Calculated properties

Q: What does DLPNO-CCSD(T)/CBS//B3LYP-D4 plus ωB97M-V/SMD solvation with no outer waters and a literature proton hydration energy give for the dissociation equilibrium [Zn(C₃H₄N₂)(H₂O)₅]²⁺ ⇄ H⁺ + [Zn(C₃H₄N₂)(OH)(H₂O)₃]⁺ + H₂O in aqueous medium (ligand, in any protonation state: imidazole) (remark: the same calculation in ωB97M-V/SMD missed its lab check; the method's mean absolute error on like measurements is 4.4 log units)?
A: The acid ionization constant (pK_a) at 25 °C is 6.3.

Q: What does HSE06 on r²SCAN geometries give for a Zn atom (bonded to 3 O; 3.33 Å from the defect) at an O vacancy holding one H (charge +1; as H on metal; the missing O was bonded to 4 Zn; nearest metals Zn at 1.7 Å, Zn at 2.1 Å, Zn at 2.7 Å, Zn at 2.7 Å and Ga at 3.2 Å) in amorphous oxide of Ga and Zn in the atomic ratio 1:5 (remark: such values missed their lab check; a learned potential made the glass)?
A: The ⁶⁷Zn C_Q is 43.8 MHz.

Task: estimate the RPBE//r²SCAN+rVV10 result for the etch step (*Si)3Si• + CHF3(g) → (*Si)3SiF + CHF2(g) (the dangling bond taking F from CHF3) on Si(111) with every top Si atom bearing a single F (surface area of 1.15 nm² per cell) (remark: not checked against measurements).
Answer: adsorption energy before reaction (negative if bound) 0.11 eV, energy of reaction between the separated reactants and the separated products -0.19 eV, reaction energy from the separated reactants to the adsorbed products, before desorption -0.13 eV and desorption energy of the volatile product -0.07 eV

Q: What does LAK on r²SCAN geometries give for an O atom (bonded to 1 Ga and 3 Zn; 3.96 Å from the defect) at interstitial H (charge +1; as a hydroxyl; nearest metals Ga at 2.3 Å, Zn at 2.4 Å, Zn at 2.5 Å, Zn at 2.6 Å and In at 3.1 Å) in amorphous In-Ga-Zn-O (In:Ga:Zn = 1:1:2) (remark: such values missed their lab check; a learned potential made the glass)?
A: The electric quadrupole coupling constant C_Q of the O-17 nucleus is 1.11 MHz.

Task: estimate the B2GP-PLYP-D3(BJ)//ωB97X-D3(BJ) result for the gas-phase dissociation MoCp(CO)(NO) → MoCp(NO) + CO (remark: not checked against measurements; the double hybrid and the other functionals disagree; a ground state's spin is unsure).
Answer: BDE at 0 K 3.17 eV

Task: estimate the LAK on r²SCAN geometries result for an H atom (neighbours In at 1.77 Å (which has 4 O), In at 1.97 Å (5 O); nearest O at 2.50 and 2.76 Å) at an O vacancy holding one H (charge +1; as H on metal; the missing O was bonded to 2 In and 1 Ga; nearest metals In at 1.9 Å, In at 2.1 Å, Ga at 2.6 Å, Ga at 3.1 Å and Ga at 3.3 Å) in amorphous oxide of In and Ga in the atomic ratio 2:1 (remark: such values missed their lab check, which had only other elements; a learned potential made the glass).
Answer: ²H NMR quadrupolar coupling parameter C_Q 0.069 MHz and quadrupolar asymmetry 0.32

Task: estimate the HSE06-D3(BJ)//r²SCAN+rVV10 result for MoO2Cl2 adsorbed on a full inhibitor layer of benzoic acid (bound by PhCOOH + NH2* → C7H5O2* + NH3; 4.3 per nm²) on a-Si₃N₄ surface bearing 4.3 NH₂ groups and 4.3 NH groups per nm² (A = 1.16 nm² per cell) (remark: not checked against measurements; one patch of a glass that a learned potential made; the slab has a lower form).
Answer: molecular adsorption energy, E(surface + molecule) − E(surface) − E(molecule) -0.50 eV

Q: What does HSE06 ΔSCF on r²SCAN+rVV10 geometries give for a Cl atom (in Cl2HSi; bonded to Si; one of 2 alike) of the adsorbed product of the step O-H* + SiHCl3 → O-SiHCl2* + HCl on a-SiO₂ (4.1 OH/nm²) (areal coverage of 0.69 per square nanometer) (remark: not checked against measurements; one small patch, and a learned potential made the glass; the surface is metastable, as it has a lower form; the product may have lower forms)?
A: The ΔE_B(Cl 2p3/2) relative to Si-bonded Cl in SiHCl₃ gas is -0.45 eV.

Task: estimate the DFT-HSE06 result for tetragonal BaPt₂Cd₄ in P4₂/mnm (r2SCAN-optimized geometry).
Answer: Sharvin conductance per unit area through the (001) plane 0.481 ×10¹⁵ S/m², Sharvin conductance per unit area through the (100) plane 0.358 ×10¹⁵ S/m², Sharvin conductance per unit area through the (110) plane 0.369 ×10¹⁵ S/m², Sharvin conductance per unit area through the (101) plane 0.486 ×10¹⁵ S/m² and Sharvin conductance per unit area through the (111) plane 0.477 ×10¹⁵ S/m²

Q: What does DD-PBE0 give for interstitial H in amorphous Ga-Zn oxide (Ga:Zn = 1:1) (162-atom sample no. 5) (remark: a learned potential made the glass; the activation energy is too high, to judge by measurements)?
A: The percolation threshold energy for long-range hopping above the most stable site, charge state +1 is 1.23 eV.

Task: estimate the r²SCAN ΔSCF on r²SCAN+rVV10 geometries result for a Cl atom (bonded to In of the surface) of the adsorbed product of the step HfCl4 → HfCl3* + Cl* on bare InP(110) (coverage 0.68 per nm²) (remark: not checked against measurements; the product may have lower forms).
Answer: ΔE_B(Cl 2p3/2) relative to Hf-bonded Cl in HfCl₄ gas -3.57 eV, initial-state component of the Cl 2p3/2 binding energy shift with respect to Cl bound to Hf in gaseous HfCl₄ -1.75 eV and Cl 2p3/2 core-level shift minus its initial-state part, relative to Cl bonded to Hf in gas-phase HfCl₄ -1.82 eV

Q: What does HSE06 + transition-state theory with a kT/h prefactor give for V_O near the a-SiO₂/a-InGaZnO₄ interface (0.3 Å into the amorphous SiO2 from interface 1, total charge +1, reaction: H in the O vacancy → the vacancy + H on a nearby anion) (remark: one path at one site in one model; not checked against measurements)?
A: The log10 of the ZPE-corrected forward rate constant in s⁻¹ at 125 °C is -9.1, the log10 of the ZPE-corrected forward rate constant in s⁻¹ at 400 °C is 0.1, the log10 k_r (s⁻¹, ZPE-corrected, T = 125 °C) is -1.6 and the log10 k_r (s⁻¹, ZPE-corrected, T = 400 °C) is 4.6.

Task: estimate the LAK + Boltzmann transport with a constant mean free path result for D024 HfPt3 in P63/mmc (r2SCAN structure) (remark: the same calculation in r2SCAN missed its lab check; a component's sign depends on the scattering that is assumed).
Answer: initial slope dρ_H/dB of the ordinary Hall resistivity for B ∥ a at 295 K (negative if electron-like) -14.5 ×10⁻¹⁰ m³/C, weak-field ordinary Hall constant at 295 K for a c-axis field (positive if hole-like) 51.4 ×10⁻¹⁰ m³/C and low-field ordinary Hall constant at 295 K, averaged over field directions (positive if hole-like) 7.47 ×10⁻¹⁰ m³/C

Q: What does PBEsol + Boltzmann transport with electron-phonon scattering give for tetragonal Hf₂Pd in I4/mmm (remark: the same calculation in r2SCAN missed its lab check on Hall coefficients for a constant mean free path)?
A: The initial slope dρ_H/dB of the ordinary Hall resistivity for B ∥ a at 295 K (negative if electron-like) is 2.83 ×10⁻¹⁰ m³/C, the weak-field ordinary Hall constant at 295 K for a c-axis field (positive if hole-like) is -2.56 ×10⁻¹⁰ m³/C, the low-field ordinary Hall constant at 295 K, averaged over field directions (positive if hole-like) is 1.03 ×10⁻¹⁰ m³/C and the phonon-limited Hall mobility at 295 K from direction-averaged transport coefficients is 6.7 cm² V⁻¹ s⁻¹.

Q: What does ωB97M-V//ωB97X-D3(BJ) give for the gas-phase formation of RhH(CO)₂ and Al(CH₃)₂Cl from RhCl(CO)₂ and AlH(CH₃)₂ via ligand exchange (remark: not checked against measurements)?
A: The enthalpy change from reactants to products at 298 K is -92.0 kJ mol⁻¹, the Gibbs free energy of the products relative to the reactants at 100 °C and 1 bar is -95.2 kJ mol⁻¹, the Gibbs free energy of the products relative to the reactants at 200 °C and 1 bar is -96.2 kJ mol⁻¹, the Gibbs free energy of the products relative to the reactants at 300 °C and 1 bar is -97.2 kJ mol⁻¹ and the Gibbs free energy of the products relative to the reactants at 400 °C and 1 bar is -98.3 kJ mol⁻¹.

Q: What does detailed balance with unit sticking on r²SCAN+rVV10//rev-vdW-DF2 give for AlH(CH3)Cl adsorbed on Al-terminated γ-TiAl(110) (remark: the same calculation in rev-vdW-DF2 missed its lab check on binding energies; the slab's lower magnetic state isn't used)?
A: The log₁₀ of the desorption rate coefficient in s⁻¹ at 200 °C is -2.9, the log₁₀ of the desorption rate coefficient in s⁻¹ at 300 °C is 0.6 and the log₁₀ of the desorption rate coefficient in s⁻¹ at 400 °C is 3.1.